Relaxed structures from a DFT study of Cl on Te's site in CdTe (F-43m)

They can include metastable forms and reference structures, such as a clean host or a free molecule. Learned potentials proposed many of the starting structures, and made any amorphous part.

A periodic cell (Cd128ClTe127, charge +1), relaxed in HSE06:
256
Lattice="-13.1276 13.1276 13.1276 13.1276 -13.1276 13.1276 13.1276 13.1276 -13.1276" pbc="T T T"
Cd 13.123 9.841 -9.83
Cd 9.841 13.127 -9.84
Te 14.77 8.202 -8.201
Te 11.484 11.489 -8.201
Cd 6.569 6.57 -6.563
Cd 13.125 6.563 -6.561
Cd 9.844 9.844 -6.561
Cd 6.565 13.124 -6.565
Te 14.768 4.923 -4.923
Te 4.926 8.209 -4.925
Te 11.48 8.199 -4.921
Te 8.205 11.487 -4.923
Te 4.925 14.764 -4.921
Cd 13.13 3.283 -3.28
Cd 19.683 3.286 -3.282
Cd 3.287 6.581 -3.277
Cd 9.838 6.556 -3.284
Cd 16.41 6.563 -3.285
Cd 6.565 9.849 -3.28
Cd 13.125 9.843 -3.287
Cd 3.284 13.122 -3.28
Cd 9.845 13.129 -3.285
Cd 6.568 16.402 -3.283
Cd 3.281 19.652 -3.284
Te 1.67 21.349 -1.659
Te 14.769 1.647 -1.635
Te 21.326 1.645 -1.637
Te 4.916 4.915 -1.648
Te 11.482 4.919 -1.642
Te 18.049 4.927 -1.636
Te 1.638 8.209 -1.638
Te 8.201 8.2 -1.642
Te 14.766 8.202 -1.646
Te 4.928 11.488 -1.636
Te 11.484 11.484 -1.645
Te 1.643 14.764 -1.638
Te 8.208 14.767 -1.637
Te 4.927 18.044 -1.636
Cd 0.001 0 0.035
Cd 13.131 0.002 0.001
Cd 19.684 0 0.004
Cd 3.28 3.27 -0.012
Cd 9.841 3.279 -0.003
Cd 16.407 3.289 0.008
Cd 0 6.57 0.004
Cd 6.561 6.559 -0.003
Cd 13.127 6.559 -0.007
Cd 3.283 9.849 0.001
Cd 9.841 9.845 -0.007
Cd -0.002 13.124 0.001
Cd 6.57 13.127 0.006
Cd 3.281 16.402 0.005
Te 14.768 -1.641 1.641
Te -1.645 1.645 1.646
Te 4.915 1.634 1.633
Te 11.482 1.64 1.637
Te 18.049 1.645 1.644
Te 1.64 4.911 1.628
Te 8.201 4.92 1.638
Te -1.646 8.205 1.644
Te 4.921 8.2 1.637
Te 11.483 8.201 1.637
Te 1.64 11.486 1.641
Te 4.926 14.767 1.644
Te 1.642 18.061 1.63
Te -1.634 21.339 1.633
Te 1.64 -1.641 1.657
Te 14.767 4.935 1.653
Te 8.215 11.485 1.651
Cd 13.131 9.847 3.245
Cd 6.568 -3.281 3.288
Cd 13.126 -3.279 3.281
Cd 3.286 0.004 3.298
Cd 9.838 -0.001 3.275
Cd 16.411 -0.003 3.28
Cd 0 3.286 3.288
Cd 6.56 3.279 3.277
Cd 13.127 3.275 3.278
Cd 19.689 3.286 3.284
Cd -3.287 6.567 3.285
Cd 3.28 6.557 3.274
Cd 9.842 6.56 3.278
Cd 16.409 6.575 3.293
Cd 0.003 9.844 3.281
Cd 6.556 9.846 3.277
Cd -3.276 13.127 3.278
Cd 3.278 13.129 3.28
Cd 9.853 13.127 3.29
Cd 0 16.416 3.275
Cd 6.567 16.408 3.284
Cd -3.279 19.694 3.278
Cd 3.281 19.687 3.288
Te 14.771 -4.919 4.92
Te 4.925 -1.643 4.927
Te 11.48 -1.64 4.917
Te 18.056 -1.642 4.917
Te 1.639 1.643 4.927
Te 8.201 1.64 4.918
Te 14.766 1.636 4.92
Te 21.329 1.645 4.923
Te -1.645 4.926 4.924
Te 4.921 4.919 4.918
Te 11.483 4.919 4.919
Te 18.044 4.93 4.93
Te -4.931 8.211 4.93
Te 1.642 8.199 4.917
Te 8.199 8.201 4.919
Te 14.741 8.225 4.945
Te -1.637 11.489 4.92
Te 4.918 11.484 4.92
Te 11.503 11.458 4.94
Te -4.919 14.772 4.919
Te 1.639 14.774 4.917
Te 8.211 14.762 4.929
Te 4.926 18.047 4.923
Te -1.641 18.054 4.919
Te -4.919 21.333 4.919
Cd 13.122 -6.546 6.559
Cd 3.284 -3.284 6.569
Cd 9.844 -3.278 6.562
Cd 16.412 -3.277 6.562
Cd -0.002 0.002 6.568
Cd 6.565 0.002 6.567
Cd 13.125 -0.005 6.561
Cd -3.288 3.288 6.564
Cd 3.283 3.283 6.567
Cd 9.841 3.276 6.564
Cd 16.415 3.264 6.558
Cd 13.128 6.527 6.567
Cd 0.003 6.563 6.562
Cd 6.556 6.559 6.564
Cd -3.266 9.841 6.558
Cd 3.276 9.843 6.561
Cd 9.807 9.847 6.566
Cd -6.529 13.128 6.567
Cd 0.004 13.13 6.562
Cd 6.545 13.133 6.558
Cd -3.276 16.414 6.564
Cd 3.278 16.411 6.562
Te 14.768 -8.187 8.204
Te 4.927 -4.928 8.203
Te 11.483 -4.918 8.207
Te 1.641 -1.641 8.205
Te 8.204 -1.641 8.204
Te 14.768 -1.641 8.204
Te -1.646 1.646 8.203
Te 4.928 1.647 8.206
Te 11.483 1.636 8.202
Te -4.933 4.933 8.206
Te 1.64 4.923 8.204
Te 8.216 4.934 8.203
Te 14.768 4.904 8.205
Te -8.223 8.223 8.234
Te -1.637 8.202 8.207
Te 4.918 8.202 8.202
Te 11.506 8.225 8.178
Te -4.906 11.487 8.204
Te 1.641 11.487 8.205
Te 8.185 11.486 8.204
Te -1.637 14.771 8.203
Te 4.917 14.772 8.207
Te -4.936 18.038 8.204
Cd 13.13 -9.808 9.846
Cd 9.841 -6.557 9.845
Cd 6.565 -3.284 9.842
Cd 13.125 -3.277 9.848
Cd 3.284 0.003 9.84
Cd 9.844 -0.004 9.847
Cd -0.002 3.283 9.842
Cd 6.57 3.289 9.844
Cd -3.275 6.559 9.845
Cd 3.278 6.562 9.847
Cd 9.855 6.573 9.845
Cd -6.526 9.847 9.846
Cd 0.004 9.844 9.848
Cd 3.276 13.13 9.848
Cd 9.806 13.125 9.845
Cd -6.576 16.397 9.845
Cd 13.122 3.264 9.851
Cd 6.545 9.84 9.851
Cd 13.069 9.785 9.908
Cd -3.265 13.132 9.85
Cd -9.799 13.173 9.894
Te 11.482 -8.2 11.49
Te 8.201 -4.922 11.491
Te 4.925 -1.639 11.482
Te 11.481 -1.643 11.492
Te 1.643 1.644 11.482
Te 8.208 1.645 11.485
Te -1.64 4.919 11.49
Te 4.927 4.926 11.485
Te 11.493 4.93 11.48
Te -4.917 8.2 11.491
Te 1.639 8.2 11.491
Te 8.211 8.211 11.48
Te -8.225 11.459 11.466
Te -1.637 11.485 11.489
Te 4.918 11.489 11.489
Te 11.505 11.514 11.467
Te -4.93 14.762 11.48
Cd 9.842 -9.842 13.131
Cd 6.561 -6.561 13.132
Cd 3.287 -3.287 13.11
Cd 9.838 -3.281 13.135
Cd -0.006 0.006 13.11
Cd 6.568 -0.001 13.121
Cd -3.28 3.279 13.131
Cd 3.282 3.286 13.121
Cd 9.847 3.286 13.125
Cd -6.561 6.561 13.131
Cd 0 6.558 13.133
Cd 6.567 6.566 13.125
Cd 13.128 6.572 13.118
Cd -3.275 9.846 13.132
Cd 3.278 9.844 13.129
Cd 9.855 9.846 13.118
Cd -6.575 13.127 13.116
Cd -9.846 9.847 13.164
Te 8.202 -8.202 14.772
Te 4.915 -4.916 14.776
Te 1.641 -1.641 14.75
Te 8.193 -1.64 14.78
Te -1.635 1.635 14.776
Te 4.927 1.645 14.764
Te 11.487 1.645 14.765
Te -4.92 4.92 14.771
Te 1.643 4.913 14.778
Te 8.207 4.926 14.766
Te -8.201 8.201 14.773
Te -1.64 8.201 14.772
Te 4.927 8.206 14.765
Te -4.935 11.486 14.756
Te 8.216 11.488 14.757
Cd 6.553 -3.281 16.42
Cd 3.281 -0.003 16.372
Cd 0.001 3.276 16.417
Cd 6.567 3.285 16.406
Cd -3.28 6.56 16.412
Cd 3.282 6.57 16.405
Cd 6.57 9.847 16.403
Te 4.927 4.928 18.047
Te 4.903 -1.613 18.071
Te 1.67 1.625 18.066
Te -1.635 4.916 18.057
Te -4.92 8.201 18.051
Cd 3.341 -3.34 19.636
Cd -0.074 0.075 19.618
Cd 6.554 -6.554 19.693
Cd -3.276 3.274 19.692
Cd 3.282 3.319 19.694
Cd -6.559 6.558 19.692
Cl 1.654 -1.644 21.343
Te 4.9 1.619 21.307
Te -4.914 4.913 21.334
Te -1.626 1.625 21.362
Te 1.614 1.619 24.592

A periodic cell (Cd128ClTe127, charge +1), relaxed in HSE06:
256
Lattice="-13.1276 13.1276 13.1276 13.1276 -13.1276 13.1276 13.1276 13.1276 -13.1276" pbc="T T T"
Cd 13.124 9.841 -9.832
Cd 9.843 13.125 -9.841
Te 8.207 8.204 -8.207
Te 14.768 8.202 -8.199
Te 11.484 11.487 -8.201
Cd 6.568 6.567 -6.563
Cd 13.124 6.562 -6.56
Cd 9.845 9.843 -6.561
Cd 6.565 13.124 -6.566
Te 14.766 4.922 -4.921
Te 4.926 8.208 -4.925
Te 11.479 8.197 -4.92
Te 8.204 11.486 -4.924
Te 4.924 14.764 -4.922
Cd 13.129 3.281 -3.279
Cd 19.681 3.282 -3.276
Cd 3.29 6.584 -3.273
Cd 9.836 6.552 -3.284
Cd 16.409 6.56 -3.284
Cd 6.566 9.848 -3.281
Cd 13.125 9.841 -3.287
Cd 9.845 13.126 -3.287
Cd 6.57 16.4 -3.284
Cd 3.289 19.647 -3.273
Te 14.77 1.648 -1.633
Te 21.331 1.641 -1.637
Te 4.915 4.912 -1.648
Te 11.483 4.92 -1.64
Te 18.048 4.926 -1.633
Te 1.637 8.208 -1.636
Te 8.2 8.197 -1.642
Te 14.765 8.2 -1.644
Te 4.92 11.484 -1.642
Te 11.483 11.483 -1.645
Te 1.64 14.764 -1.638
Te 8.208 14.765 -1.639
Te 4.932 18.035 -1.63
Te 1.679 21.326 -1.634
Cd 0.001 -0.002 0.029
Cd 6.565 0.001 0.003
Cd 13.13 0.002 0.002
Cd 19.687 -0.001 0.006
Cd 3.279 3.261 -0.018
Cd 9.842 3.28 -0.001
Cd 16.406 3.291 0.012
Cd 0 6.567 0.006
Cd 6.56 6.556 -0.003
Cd 13.127 6.558 -0.003
Cd 3.282 9.848 0.004
Cd 9.844 9.84 -0.009
Cd -0.004 13.124 0.002
Cd 6.556 13.129 -0.007
Cd 3.278 16.4 0.007
Cd -0.003 19.689 0.003
Te 8.202 -1.642 1.639
Te 14.769 -1.64 1.642
Te -1.642 1.641 1.644
Te 4.917 1.635 1.636
Te 11.484 1.642 1.64
Te 18.05 1.644 1.645
Te 1.641 4.905 1.625
Te 8.203 4.921 1.64
Te -1.645 8.204 1.644
Te 4.92 8.197 1.638
Te 11.485 8.202 1.642
Te 1.639 11.485 1.642
Te 8.193 11.475 1.631
Te 4.923 14.765 1.646
Te 1.641 18.052 1.639
Te -1.636 21.338 1.636
Te 1.641 -1.642 1.655
Te 14.769 4.939 1.659
Cd 13.149 9.84 3.244
Cd 6.569 -3.279 3.292
Cd 13.128 -3.277 3.282
Cd 3.285 0.003 3.296
Cd 9.844 0.002 3.282
Cd 16.411 -0.003 3.283
Cd 0.002 3.284 3.287
Cd 6.561 3.28 3.28
Cd 13.129 3.277 3.28
Cd 19.689 3.284 3.284
Cd -3.286 6.566 3.284
Cd 3.279 6.552 3.273
Cd 9.844 6.559 3.282
Cd 16.406 6.582 3.303
Cd 0.002 9.843 3.282
Cd 6.554 9.84 3.282
Cd -3.278 13.125 3.28
Cd 3.276 13.126 3.282
Cd 9.816 13.129 3.253
Cd -0.003 16.41 3.282
Cd 6.56 16.41 3.282
Cd -3.281 19.693 3.28
Cd 3.278 19.685 3.292
Te 8.208 -4.924 4.928
Te 14.772 -4.918 4.921
Te 4.924 -1.641 4.928
Te 11.484 -1.64 4.921
Te 18.057 -1.644 4.916
Te 1.64 1.643 4.927
Te 8.202 1.642 4.922
Te 14.767 1.637 4.922
Te 21.33 1.643 4.922
Te -1.644 4.924 4.922
Te 4.922 4.92 4.921
Te 11.485 4.92 4.923
Te 18.044 4.928 4.929
Te -4.93 8.21 4.929
Te 1.643 8.197 4.916
Te 8.204 8.202 4.923
Te 11.46 11.448 4.898
Te -1.638 11.487 4.922
Te 4.917 11.482 4.921
Te -4.921 14.769 4.923
Te 1.639 14.77 4.921
Te 8.207 14.766 4.926
Te 4.923 18.046 4.927
Te -1.643 18.052 4.922
Te 14.753 8.238 4.962
Cd 6.556 -6.557 6.563
Cd 13.118 -6.543 6.556
Cd 3.279 -3.28 6.568
Cd 9.844 -3.277 6.566
Cd 16.413 -3.276 6.563
Cd -0.002 0.001 6.567
Cd 6.564 0.003 6.568
Cd 13.125 -0.003 6.564
Cd -3.284 3.283 6.562
Cd 3.284 3.282 6.567
Cd 9.842 3.277 6.567
Cd 16.413 3.268 6.561
Cd 13.128 6.535 6.566
Cd -6.563 6.561 6.563
Cd 0.002 6.562 6.561
Cd 6.559 6.558 6.565
Cd -3.269 9.841 6.561
Cd 3.275 9.841 6.563
Cd 9.806 9.84 6.587
Cd -6.536 13.125 6.566
Cd 0.002 13.128 6.563
Cd 6.542 13.136 6.555
Cd -3.278 16.412 6.567
Cd 3.276 16.41 6.565
Te 8.193 -8.195 8.217
Te 14.767 -8.18 8.205
Te 4.92 -4.921 8.208
Te 11.483 -4.918 8.209
Te 1.639 -1.64 8.207
Te 8.204 -1.64 8.206
Te 14.767 -1.642 8.204
Te -1.644 1.643 8.204
Te 4.93 1.648 8.208
Te 11.484 1.637 8.205
Te -4.926 4.925 8.206
Te 1.641 4.923 8.204
Te 8.221 4.939 8.207
Te 14.769 4.909 8.207
Te -8.199 8.198 8.245
Te -1.637 8.202 8.205
Te 4.918 8.201 8.203
Te 11.525 8.238 8.191
Te -4.91 11.485 8.207
Te 1.641 11.487 8.204
Te 8.178 11.487 8.205
Te -1.638 14.77 8.205
Te 4.917 14.771 8.209
Te -4.94 18.033 8.207
Cd 6.566 -3.283 9.844
Cd 3.286 0.002 9.841
Cd 9.845 -0.003 9.849
Cd 16.407 -0.003 9.845
Cd 0 3.282 9.841
Cd 6.575 3.291 9.844
Cd -3.273 6.557 9.844
Cd 3.279 6.561 9.847
Cd 9.866 6.582 9.844
Cd 0.002 9.847 9.845
Cd -6.583 16.388 9.844
Cd 13.15 -9.808 9.852
Cd 9.844 -6.555 9.852
Cd 13.125 -3.276 9.851
Cd 13.124 3.268 9.851
Cd -6.52 9.838 9.854
Cd 6.543 9.837 9.855
Cd 13.14 9.793 9.899
Cd -9.794 13.114 9.899
Cd -3.269 13.131 9.85
Cd 3.275 13.129 9.851
Cd 9.806 13.105 9.852
Te 11.485 -8.205 11.49
Te 8.2 -4.921 11.495
Te 4.926 -1.638 11.484
Te 11.479 -1.644 11.495
Te 1.644 1.643 11.482
Te 8.207 1.644 11.488
Te -1.638 4.919 11.489
Te 4.929 4.926 11.486
Te 11.491 4.928 11.482
Te -4.909 8.194 11.498
Te 1.643 8.207 11.486
Te 8.214 8.212 11.48
Te -8.199 11.448 11.494
Te -1.637 11.486 11.489
Te 4.918 11.489 11.491
Te 11.525 11.501 11.454
Te -4.929 14.763 11.482
Cd 9.844 -9.845 13.133
Cd 6.56 -6.561 13.135
Cd 3.29 -3.291 13.108
Cd 9.836 -3.28 13.14
Cd -0.01 0.009 13.107
Cd 6.568 -0.001 13.124
Cd -3.284 3.283 13.126
Cd 3.286 3.282 13.119
Cd 9.847 3.284 13.126
Cd -6.56 6.559 13.133
Cd -0.003 6.571 13.121
Cd 6.57 6.567 13.125
Cd -3.273 9.849 13.135
Cd 3.279 9.845 13.131
Cd 9.866 9.848 13.11
Cd -9.839 9.838 13.172
Te 1.639 -1.641 14.744
Te 8.203 -8.204 14.771
Te 4.915 -4.916 14.779
Te 8.187 -1.642 14.787
Te -1.64 1.639 14.772
Te 4.925 1.641 14.769
Te 11.484 1.642 14.768
Te -4.92 4.919 14.773
Te 1.651 4.933 14.759
Te 8.206 4.924 14.768
Te -8.195 8.194 14.784
Te -1.638 8.203 14.773
Te 4.929 8.207 14.766
Te 8.222 11.485 14.753
Cd 6.545 -3.28 16.431
Cd 3.287 -0.023 16.371
Cd -0.002 3.311 16.381
Cd 6.568 3.283 16.409
Cd -3.284 6.566 16.409
Cd 3.286 6.573 16.41
Cd 6.575 9.848 16.401
Te 1.679 1.666 18.026
Te 4.888 -1.626 18.09
Te -1.64 4.92 18.053
Te 4.925 4.923 18.051
Cd -0.286 0.285 19.407
Cd 3.334 -3.336 19.705
Cd -3.312 3.311 19.691
Cd 3.287 3.32 19.715
Te 4.888 1.602 21.318
Te -1.667 1.666 21.372
Cl 1.805 -1.806 21.497
Te 1.626 1.602 24.581

A periodic cell (Cd128ClTe127, charge +1), relaxed in DD-r2SCAN (13.3% exact exchange):
256
Lattice="-13.0835 13.0835 13.0835 13.0835 -13.0835 13.0835 13.0835 13.0835 -13.0835" pbc="T T T"
Cd 13.078 9.808 -9.795
Cd 9.807 13.083 -9.805
Te 14.721 8.174 -8.172
Te 11.445 11.451 -8.172
Cd 6.546 6.549 -6.541
Cd 13.081 6.541 -6.538
Cd 9.811 9.811 -6.538
Cd 6.542 13.08 -6.543
Te 14.718 4.906 -4.906
Te 4.909 8.182 -4.908
Te 11.441 8.17 -4.904
Te 8.177 11.448 -4.906
Te 4.909 14.714 -4.904
Cd 13.086 3.272 -3.269
Cd 19.618 3.276 -3.271
Cd 9.803 6.533 -3.272
Cd 16.356 6.54 -3.274
Cd 3.275 6.559 -3.266
Cd 6.542 9.816 -3.269
Cd 13.08 9.81 -3.276
Cd 3.273 13.078 -3.268
Cd 9.811 13.085 -3.274
Cd 6.547 16.347 -3.271
Cd 3.27 19.587 -3.271
Te 1.664 21.285 -1.66
Te 14.72 1.642 -1.629
Te 21.255 1.64 -1.631
Te 4.898 4.897 -1.644
Te 11.443 4.902 -1.636
Te 17.988 4.91 -1.63
Te 1.633 8.182 -1.633
Te 8.173 8.172 -1.636
Te 14.716 8.174 -1.64
Te 4.912 11.45 -1.629
Te 11.445 11.446 -1.64
Te 1.637 14.714 -1.632
Te 8.181 14.718 -1.63
Te 4.911 17.984 -1.63
Cd 0 0 0.039
Cd 13.086 0.002 0.001
Cd 19.618 0 0.005
Cd 3.268 3.256 -0.014
Cd 9.806 3.267 -0.004
Cd 16.352 3.28 0.009
Cd 0 6.549 0.005
Cd 6.537 6.536 -0.004
Cd 13.083 6.536 -0.007
Cd 3.272 9.816 0.001
Cd 9.807 9.813 -0.007
Cd -0.002 13.08 0.001
Cd 6.55 13.082 0.009
Cd 3.27 16.347 0.005
Te 14.718 -1.635 1.636
Te -1.64 1.64 1.641
Te 4.898 1.627 1.627
Te 11.443 1.634 1.631
Te 17.988 1.64 1.64
Te 1.634 4.892 1.622
Te 8.173 4.902 1.632
Te 14.717 4.92 1.65
Te -1.641 8.178 1.64
Te 4.905 8.172 1.631
Te 11.443 8.172 1.63
Te 1.635 11.448 1.635
Te 8.191 11.447 1.65
Te 4.911 14.718 1.64
Te 1.636 18.004 1.622
Te -1.628 21.269 1.627
Te 1.635 -1.636 1.654
Cd 13.083 9.813 3.233
Cd 6.546 -3.271 3.278
Cd 13.081 -3.267 3.27
Cd 3.275 0.005 3.289
Cd 9.803 -0.001 3.262
Cd 16.356 -0.003 3.27
Cd 0 3.276 3.278
Cd 6.537 3.267 3.266
Cd 13.083 3.264 3.266
Cd 19.621 3.276 3.275
Cd -3.277 6.545 3.275
Cd 3.269 6.533 3.262
Cd 9.808 6.537 3.267
Cd 16.351 6.556 3.286
Cd 0.003 9.811 3.27
Cd 6.534 9.813 3.266
Cd -3.264 13.083 3.266
Cd 3.267 13.085 3.27
Cd 9.826 13.081 3.285
Cd 0.001 16.363 3.262
Cd 6.547 16.35 3.275
Cd -3.267 19.629 3.266
Cd 3.27 19.62 3.278
Te 14.721 -4.902 4.904
Te 4.909 -1.638 4.911
Te 11.441 -1.633 4.9
Te 17.996 -1.637 4.9
Te 1.633 1.638 4.911
Te 8.172 1.634 4.902
Te 14.716 1.631 4.904
Te 21.256 1.64 4.908
Te -1.641 4.91 4.908
Te 4.905 4.902 4.902
Te 11.443 4.901 4.902
Te 17.981 4.915 4.915
Te -4.916 8.185 4.915
Te 1.637 8.17 4.9
Te 8.171 8.172 4.902
Te 14.69 8.202 4.931
Te 4.901 11.445 4.904
Te 11.472 11.419 4.931
Te -1.631 11.45 4.903
Te -4.901 14.724 4.902
Te 1.633 14.725 4.9
Te 8.186 14.711 4.915
Te -1.635 17.994 4.902
Te 4.911 17.985 4.908
Te -4.903 21.262 4.902
Cd 13.078 -6.524 6.537
Cd 3.273 -3.274 6.548
Cd 9.811 -3.267 6.541
Cd 16.357 -3.265 6.539
Cd -0.003 0.003 6.548
Cd 6.542 0.002 6.546
Cd 13.08 -0.005 6.539
Cd -3.28 3.28 6.543
Cd 3.272 3.272 6.546
Cd 9.807 3.264 6.542
Cd 16.359 3.253 6.537
Cd 0.003 6.541 6.54
Cd 6.534 6.537 6.542
Cd 13.083 6.503 6.543
Cd -3.254 9.808 6.537
Cd 3.265 9.81 6.539
Cd 9.774 9.813 6.542
Cd -6.504 13.083 6.542
Cd 0.005 13.086 6.539
Cd 6.524 13.088 6.537
Cd -3.264 16.36 6.542
Cd 3.267 16.355 6.54
Te 11.472 8.202 8.149
Te 14.719 -8.159 8.177
Te 4.912 -4.913 8.176
Te 11.445 -4.902 8.18
Te 1.635 -1.635 8.178
Te 8.177 -1.635 8.178
Te 14.718 -1.635 8.177
Te -1.642 1.642 8.176
Te 4.912 1.642 8.179
Te 11.445 1.631 8.175
Te -4.921 4.92 8.179
Te 1.635 4.906 8.178
Te 8.191 4.92 8.177
Te 14.719 4.888 8.178
Te -8.202 8.202 8.206
Te -1.631 8.174 8.18
Te 4.901 8.174 8.175
Te -4.889 11.448 8.177
Te 1.635 11.448 8.177
Te 8.159 11.448 8.177
Te -1.631 14.722 8.175
Te 4.901 14.722 8.18
Te -4.921 17.976 8.176
Cd 13.084 -9.774 9.812
Cd 9.807 -6.535 9.813
Cd 6.542 -3.273 9.809
Cd 13.08 -3.265 9.816
Cd 3.273 0.003 9.807
Cd 9.811 -0.003 9.815
Cd -0.002 3.272 9.81
Cd 6.55 3.28 9.812
Cd 13.078 3.253 9.818
Cd -3.264 6.536 9.813
Cd 3.267 6.541 9.815
Cd 9.827 6.556 9.81
Cd -6.503 9.813 9.813
Cd 0.005 9.81 9.816
Cd 6.523 9.808 9.818
Cd -3.254 13.088 9.818
Cd 3.265 13.086 9.816
Cd 9.774 13.083 9.812
Cd -6.556 16.34 9.81
Cd 13.038 9.767 9.859
Cd -9.767 13.129 9.858
Te 4.909 -1.633 11.444
Te 1.637 1.638 11.444
Te 8.181 1.64 11.447
Te 4.911 4.911 11.447
Te 11.456 4.915 11.44
Te 8.186 8.185 11.44
Te -8.202 11.419 11.424
Te 11.472 11.477 11.424
Te -4.916 14.711 11.44
Te 11.443 -8.172 11.453
Te 8.172 -4.905 11.453
Te 11.441 -1.637 11.455
Te -1.635 4.902 11.453
Te -4.901 8.172 11.453
Te 1.633 8.171 11.455
Te -1.631 11.446 11.451
Te 4.901 11.451 11.451
Cd 9.808 -9.808 13.088
Cd 6.537 -6.538 13.089
Cd 3.275 -3.276 13.066
Cd 9.803 -3.27 13.092
Cd -0.005 0.005 13.066
Cd 6.546 0 13.077
Cd -3.267 3.267 13.09
Cd 3.27 3.276 13.077
Cd 9.816 3.277 13.08
Cd -6.538 6.537 13.088
Cd 0.001 6.533 13.093
Cd 6.547 6.546 13.08
Cd 13.086 6.556 13.07
Cd -9.813 9.813 13.123
Cd -3.264 9.813 13.089
Cd 3.267 9.811 13.085
Cd 9.826 9.815 13.07
Cd -6.557 13.081 13.069
Te 8.173 -8.174 14.723
Te 4.898 -4.898 14.728
Te 1.635 -1.636 14.701
Te 8.163 -1.635 14.733
Te -1.628 1.627 14.728
Te 4.911 1.64 14.714
Te 11.449 1.64 14.715
Te -4.903 4.902 14.723
Te 1.636 4.893 14.733
Te 8.181 4.91 14.715
Te -8.173 8.172 14.725
Te -1.635 8.173 14.724
Te 4.911 8.179 14.715
Te -4.921 11.447 14.705
Te 8.191 11.449 14.705
Cd 3.27 -0.001 16.316
Cd 3.27 6.549 16.35
Cd 6.55 9.814 16.346
Cd 6.527 -3.268 16.369
Cd 0.002 3.257 16.369
Cd 6.546 3.275 16.35
Cd -3.267 6.536 16.359
Te 4.881 -1.607 18.015
Te 1.664 1.611 18.014
Te -1.628 4.897 17.998
Te 4.911 4.912 17.985
Te -4.903 8.172 17.991
Cd 6.527 -6.528 19.628
Cd 3.316 -3.317 19.58
Cd -0.046 0.046 19.58
Cd -3.257 3.257 19.628
Cd 3.27 3.309 19.626
Cd -6.533 6.533 19.627
Te 4.881 1.611 21.232
Cl 1.635 -1.636 21.261
Te -1.611 1.611 21.29
Te -4.893 4.892 21.262
Te 1.606 1.611 24.507
